At the PET-OMat-S (machine-learned potential) level, CsRbCaH4 (space group Cmcm) shows a bulk modulus of 17 GPa.
At the GGA-PBEsol level, Hf2CoNiSi2Ge2 (space group P1) (P1 site ordering, fraction of unlike pairs = 38%) shows a density of states within about 0.4 eV of the Fermi level of 0.387 states/eV per atom and an energy relative to the Pm order with 75% unlike pairs of -5.789 meV/atom.
When unstrained Sc2O3 (cubic, Ia-3) is measured, the band gap is 6.0 eV. According to HSE06 hybrid DFT, Sc2O3 (space group Pbca) (+2.4% biaxial strain in the (100) plane) has a calculated band gap of 5.69 eV.
At the GGA-PBEsol level, UAuCu4 (space group F-43m) (remark: not the ground state; doubtful) shows a density of states within about 0.2 eV of the Fermi level of 1.835 states/eV per atom.
At the r2SCAN meta-GGA level, HfWTi3C5 (space group R3m) (at p = 4 GPa) shows a change in volume of -1.379 %.
According to N12, K2SrMnV2O8 (space group P-3m1) has a largest spin moment on one atom of 4.364 μB.
According to vdW-DF-C09, Sr2CdO3 (space group I4/mmm) has a shear modulus (Hill average) of 61.49 GPa, a Young's modulus (Hill average) of 155.1 GPa, an elastic constant C11 of 180.5 GPa, an elastic constant C12 of 80.89 GPa and an elastic constant C13 of 57.15 GPa.
At the PET-OMat-S (machine-learned potential) level, CoPdAs (space group F-43m) shows a volume of 15.2 Å³ per atom.
According to r2SCAN meta-GGA, Pd3Ni13 (space group P-6m2) (at p = 5 GPa) has a net magnetic moment of 0.69 μB per atom.
At the GGA-PBEsol level, HfTi2N (space group Cmc2_1) shows a formation energy of -1.04 eV per atom.
According to GGA-PBEsol, NbCo6Cu5 (space group Cmmm) (constrained to the NbCo6Al5 lattice) has a mean distance to the nearest neighbour of 2.450 Å and a mean distance from the Cu site to its first shell of neighbours of 2.567 Å.
At the vdW-DF2 level, MnFeIr2Co2In2 (space group P-4m2) (P-4m2 site ordering, fraction of unlike pairs = 67%) (remark: doubtful: it includes the strain energy of another functional's geometry) shows an energy relative to the P-4m2 order with 100% unlike pairs of 53.14 meV/atom.
According to r2SCAN meta-GGA, ScTi4Al5 (space group P4/mmm) has a net magnetic moment of 0.03 μB per atom.
According to HSE12s, TiNbRu2Co2 (space group Imm2) has a volume of 13.6 Å³ per atom.
At the HSE06 hybrid DFT level, Cs2InF5 (space group P4/mmm) shows a lattice constant a of 6.762 Å, a lattice constant c of 4.263 Å, a density of 4.052 g/cm³ and a mean distance to the nearest neighbour of 2.358 Å.
According to LAK, calcium squarate (CaC4O4) (space group I4_1/amd) (under uniaxial strain of -1.6% in the [100] direction) has a calculated band gap of 4.38 eV.